Simulation summary

Calculations on a (310)-oriented surface of monoclinic LaNdRhIrO6 in Cm with DFT (r2SCAN) (remark: may be polar) yield a surface energy of 1.29 J/m².
Calculations on a (111)-oriented surface of orthorhombic TaW2B in Cmcm with DFT (PBEsol) yield a surface energy of 3.55 J/m².
With DFT (r2SCAN), we obtain for a (110)-oriented surface of cubic La6In2B in Fm-3m a surface energy of 0.84 J/m².
With DFT (r2SCAN), we obtain for the (0001) surface of ScBC in P63/mmc a surface energy of 2.35 J/m².
Calculations on a (101)-oriented surface of tetragonal BaTeF in P4/nmm with DFT (r2SCAN) (remark: perhaps lowered by a distortion) yield a surface energy of 0.22 J/m².
Calculations on the (131) surface of LiGa6Si in Cmce with r²SCAN+rVV10 yield a surface energy of 1.03 J/m².
Calculations on a (051)-oriented surface of orthorhombic SnGe4Se5 in Pnma with r²SCAN+rVV10 yield a surface energy of 0.39 J/m².
With DFT (r2SCAN), we obtain for a (01-12)-oriented surface of rhombohedral potassium bismuthate in R-3c a surface energy of 0.82 J/m².
Calculations on a (01-12)-oriented surface of rhombohedral CaCu2Al in R-3m with DFT (r2SCAN) yield a surface energy of 1.05 J/m².
Calculations on the (110) surface of monoclinic NaSbS2 in C2/c with DFT (r2SCAN) yield a surface energy of 0.23 J/m².
Calculations on the (001) surface of LiNbIr8 in Cm with DFT (r2SCAN) yield a surface energy of 2.18 J/m².
Calculations on a (110)-oriented surface of cubic Hg3CdO4 in P-43m with DFT (r2SCAN) yield a surface energy of 0.38 J/m².
Calculations on a (107)-oriented surface of tetragonal YI2 in I4/mmm with r²SCAN+rVV10 yield a surface energy of 0.22 J/m².
Calculations on a (21-31)-oriented surface of hexagonal NaPd3Ge2 in P6/mmm with DFT (r2SCAN) yield a surface energy of 0.97 J/m².
Calculations on a (010)-oriented surface of orthorhombic Pd3CuH4 in Pbam with DFT (r2SCAN) yield a surface energy of 0.65 J/m².
With DFT (r2SCAN), we obtain for a (113)-oriented surface of tetragonal ScCuAl4 in P4/mmm a surface energy of 1.45 J/m².
With DFT (PBEsol), we obtain for the (210) surface of PtHg in P4/mmm a surface energy of 1.09 J/m².
Calculations on the (102) surface of NaCdAs in Pbca with DFT (r2SCAN) yield a surface energy of 0.45 J/m².
With DFT (r2SCAN), we obtain for a (331)-oriented surface of cubic CoGaGe in F-43m (non-spin-polarized) a surface energy of 1.32 J/m².
Calculations on the (01-15) surface of CaLa2Si2S2 in R-3m with DFT (r2SCAN) yield a surface energy of 0.86 J/m².
With DFT (r2SCAN), we obtain for a (111)-oriented surface of orthorhombic LaNiH4 in Cmcm (non-spin-polarized) a surface energy of 0.80 J/m².
With DFT (r2SCAN), we obtain for a (310)-oriented surface of orthorhombic Sc3C4 in Immm a surface energy of 1.33 J/m².
With DFT (r2SCAN), we obtain for a (410)-oriented surface of cubic Ba6HfO8 in Fm-3m a surface energy of 0.58 J/m².
Calculations on the (112) surface of Mg5In2Ga in I4/mcm with DFT (r2SCAN) (remark: perhaps lowered by a distortion) yield a surface energy of 0.64 J/m².
Calculations on a (012)-oriented surface of monoclinic SrCaIn4Sb2As2 in P2_1/m with r²SCAN+rVV10 yield a surface energy of 0.77 J/m².
Calculations on a (110)-oriented surface of beta-bismuth trioxide with DFT (r2SCAN) yield a surface energy of 0.40 J/m².
Calculations on the (33-1) surface of Mg3TeSe2 in Cc with r²SCAN+rVV10 yield a surface energy of 0.57 J/m².
With DFT (r2SCAN), we obtain for a (112)-oriented surface of tetragonal FeCoNi2 in I4/mmm a surface energy of 2.35 J/m².
Calculations on a (116)-oriented surface of tetragonal Fe2Co7Al2B8 in I-4m2 with DFT (r2SCAN) yield a surface energy of 2.29 J/m².
Calculations on a (10-10)-oriented surface of hexagonal Hf5Ge3B in P6_3/mcm with DFT (r2SCAN) yield a surface energy of 1.73 J/m².
With DFT (r2SCAN), we obtain for a (110)-oriented surface of tetragonal Ta9VO25 in I-4 a surface energy of 1.13 J/m².
With r²SCAN+rVV10, we obtain for the (101) surface of Ba4Bi2S in Pbam a surface energy of 0.50 J/m².